NaLiSn2I6 in R3 by r²SCAN => formation energy -1.0 eV atom⁻¹
Ta2AlC in R-3m by vdW-DF (remark: doubtful: it includes the strain energy of another functional's geometry) => formation energy -0.4 eV atom⁻¹